Calculated properties

DySi₃O in P2₁/m, #11 by r2SCAN+rVV10 => largest principal value of the r2SCAN BTE lattice thermal conductivity tensor at 300 K 18.92 W/mK
SiO(SeO₃) in Pnma, #62 by DD-r2SCANH with spin-orbit coupling => calculated E_gap 7.84 eV
HgGaAlSiAs4 in I-4 by DD-r2SCANH with spin-orbit coupling => calculated E_gap 1.34 eV
NdYIn2O6 in P31m, gap: G0W0 by G₀W₀@r2SCAN (remark: 4f levels left out) => calculated minimum direct G0W0 band gap without excitonic effects 4.27 eV
thortveitite (scandium disilicate) by HSE => magnetic moment 0.00 Bohr magnetons per atom
D03 LaMg₃ by anisotropic Eliashberg theory in r2SCAN => r2SCAN superconducting critical temperature from the anisotropic Eliashberg equations 0.0 K
Zn5Be4Fe3Si6O24 in P1 by PBEsol, Reuss's bound at 300 K => Reuss lower bound on the bulk modulus at T = 300 K from GGA-PBEsol 135.2 GPa
Ca₇Bi₃O₂ in Cmmm, #65 by r²SCAN => principal component of the electric field gradient at the bismuth nucleus -7.75 10²¹ V/m², EFG asymmetry parameter η at Bi 0.06, highest nuclear quadrupole resonance frequency of ²⁰⁹Bi 13.2 MHz
FeZrTe in F-43m, #216 by HSE => calculated minimum direct band gap 2.54 eV
Rb2CdZn2GeTe6 in C2/c by r²SCAN => bulk modulus 22 GPa
PrNi₄B in P6/mmm, #191 by r²SCAN => majority-minus-minority spin polarisation of the current 0.00 %, smallest principal plasma frequency 2.55 eV, ħω_p (largest principal component) 4.77 eV, resistivity–mean free path product 17.3 10⁻¹⁶ Ω m², resistivity–mean free path product along the most favorable axis 9.4 10⁻¹⁶ Ω m², resistivity × electron MFP, worst axis 29.7 10⁻¹⁶ Ω m²
Th5SnO12 in Pca21 by G0W0 with the Wannier-Mott model (from r2SCAN) (remark: estimated for the indirect exciton, with the direct one at 4.32 eV, and with the binding by the Wannier-Mott model) => calculated optical energy gap from BSE on top of G0W0 4.08 eV